OFR2 gives Hf5Si4 (P4_12_12, no. 92) a V/N of 17.5 Å³ per atom.
r²SCAN+rVV10 predicts that a (110)-oriented AgCdInSe3 surface (Cc, no. 9) has an E_surf of 0.48 J/m^2.
Experimentally, Cu3Ge (ε1 (orthorhombic), Pmmn) has a work function of 4.47 eV (film, epitaxial on c-plane sapphire, twinned, average over surface, KPFM). GGA-PBEsol predicts that a (001)-oriented epsilon1-Cu3Ge surface has a vacuum work function of 4.63 eV.
the study of a defect (r²SCAN+rVV10, against HSE06's band edges) predicts that interstitial Cu in Sn3GeTe4 (R3m) has a mid-gap defect formation energy in the most favourable chemical-potential limit of 1.33 eV and an interstitial E_f at EF = Eg/2 (elemental chemical potential) of 1.20 eV.
HSE gives BaCa2(AsO4)2 (R-3) a calculated band gap of 6.07 eV.
HSE predicts that Na7Sr8Mn8CuH48 (Imm2, no. 44) has a ΔEf of -0.25 eV per atom.
r²SCAN predicts that Ta5W3 (P4/mmm, no. 123) has a ΔE_H* (r2SCAN) of -1.063 eV.
r²SCAN+rVV10 predicts that AlSiTe (R-3m, no. 166) has a ΔEf of -0.29 eV per atom.
r²SCAN+rVV10 predicts that Y2MgTe4 (Fd-3m, no. 227) has a density of 4.86 g/cm3, an E_hull (compound itself excluded from the hull) of 11 meV per atom and a cohesive energy per atom of 4.40 eV per atom.
r²SCAN predicts that a (001)-oriented Tl4ThTe4 surface (C2/m, no. 12) has an E_surf of 0.08 J/m^2.
r²SCAN gives MnAlSiO5 (Pnnm, no. 58) a density of 3.44 g/cm3, an E_hull (compound itself excluded from the hull) of -13 meV per atom and a cohesive energy per atom of 6.05 eV per atom.
r²SCAN+U+rVV10 gives VOBr (Pmmn) a maximum on-site magnetic moment of 1.52 Bohr magnetons, a saturation magnetization of 0.00 T and an energy gain of the FM state over the most stable alternative spin configuration of -9 meV per magnetic atom.
r²SCAN gives K2BaTa2O7 (I4/mmm, no. 139) a net spin moment of 0.00 μB per atom.
r²SCAN+U gives Ni5O8 (R-3m, no. 166) a G of 75 GPa and a tensile modulus of 189 GPa.
r²SCAN+rVV10 gives Ta2Mo3Si (P6_3/mmc, no. 194) a bulk modulus B of 247 GPa.
r²SCAN predicts that Re3Co (P6_3/mmc, no. 194) has a minimum anti-site pair energy of 0.98 eV.
r²SCAN+rVV10 gives Pt11ZrS24 (R-3, no. 148) a net spin moment of 0.00 μB per atom.
r²SCAN predicts that Ga8GeO14 (Pmc2_1, no. 26) has a net spin moment of 0.00 μB per atom.
r²SCAN gives a (20-1)-oriented CaV2O6 surface (C2/m, no. 12) (remark: on (20−1), nearest to O) a H2 dissociation barrier relative to the adsorbed molecule at the r2SCAN level of 1.96 eV, a kinetic barrier to dissociative adsorption of H2 gas with the r2SCAN meta-GGA of 1.839 eV, a DFT-r2SCAN energy of side-by-side H2 dissociation products of 0.44 eV and a r2SCAN transition-state energy for H2 dissociation of 1.84 eV.
a fit to the RPA's screening (on r²SCAN's bands) gives Ga3AlSe4 (P6_3mc, no. 186) a screening parameter μ of 1.19 Å⁻¹.
r²SCAN predicts that a (10-11)-oriented Ti4In2CN surface (P-3m1, no. 164) has an E_surf of 1.88 J/m^2.
GGA-PBEsol gives a (130)-oriented Hf3InN surface (Cmcm, no. 63) a vacuum work function of 3.95 eV.
r²SCAN gives a neutral O vacancy in Ca2TiWO6 (P21/c) a change in total supercell magnetisation on introducing a vacancy of 1.4 Bohr magnetons.
r²SCAN predicts that the (111) surface of Ti3InC4 (Pm-3m) has an E_surf of 1.06 J/m^2.